According to LAK on r2SCAN geometries, a Ga atom (with a share of the trapped electrons; neighbours O at 1.90, 1.90 and 2.05 Å; nearest metal Ga at 2.55 Å; 1.69 Å from the defect) at an O vacancy (charge 0; the missing O was bonded to 3 Ga; nearest metals Ga at 1.5 Å, Ga at 1.7 Å, Ga at 2.9 Å, Ga at 3.0 Å and Zn at 3.5 Å) in amorphous gallium-zinc oxide (5:1 Ga:Zn) (remark: such values missed their lab check; a learned potential made the glass) has a ⁷¹Ga C_Q of 26.4 MHz and a quadrupole asymmetry parameter η of 0.88.